Calculated properties

Sr2NiN2 (I4/mmm) by r2SCAN → net spin moment 0.00 μB/atom
TlGdMnSe3 (Cmcm) by r2SCAN+rVV10 → net spin moment 0.00 μB/atom
GaUBr5 (C2/c) by r2SCAN+U → net spin moment 0.29 μB/atom
RbNpV2O8 (C2/m) by r2SCAN → net spin moment 0.17 μB/atom
Cr9FeB6 (I4/m) by r2SCAN → net spin moment 0.00 μB/atom
Rb2NaHgF6 (I4/m) by r2SCAN → net spin moment 0.10 μB/atom
Y2MgBi (P4/mmm) by r2SCAN+rVV10 → net spin moment 0.00 μB/atom
CaCo2As2 (I4/mmm) by r2SCAN → net spin moment 0.33 μB/atom
Gd7Pd3 (P63mc) by r2SCAN → net spin moment 5.51 μB/atom
K7(O2)6Cl (R-3) by r2SCAN → net spin moment 0.30 μB/atom
PaPuO6 (I4/m) by r2SCAN → net spin moment 0.00 μB/atom
VNi6Pt (P-6m2) by r2SCAN → net spin moment 0.09 μB/atom
Li2SrPuCl8 (P-1) by r2SCAN+U → net spin moment 0.33 μB/atom
AgMgCrF6 (P-31c) by r2SCAN+U → net spin moment 0.33 μB/atom
Sr2CeTi2O7 (I4/mmm) by r2SCAN+U → net spin moment 0.00 μB/atom
Rb2U3MoO12 (C2/m) by r2SCAN+U → net spin moment 0.11 μB/atom
Ti6MoIn5 (C2/m) by r2SCAN → net spin moment 0.00 μB/atom
La8Ru2Zn (C2/m) by r2SCAN → net spin moment 0.15 μB/atom
LaFe2Si (R3m) by r2SCAN → net spin moment 0.93 μB/atom
NiRhPtGe (Fmmm) by r2SCAN → net spin moment 0.23 μB/atom
TiNi4Pd (F-43m) by r2SCAN → net spin moment 0.19 μB/atom
Sc4SiSb (P21/m) by r2SCAN → net spin moment 0.00 μB/atom
gamma-K5YbMo4O16 by r2SCAN → net spin moment 0.04 μB/atom
TiGeMoO6 (P-31c) by r2SCAN+U → net spin moment 0.00 μB/atom